DFT results

Compound; System; Method; Remark; Aluminum–carbon bond length in the adsorbate [angstrom]; C-C bond length of the adsorbed species [angstrom]
Al(C2H5)3 adsorbed on Al-terminated Al3Ti(110) precovered with 5.0 C2H5 per nm²; 1.4 nm² cell; rev-vdW-DF2; it may split as it lands; 1.98; 1.54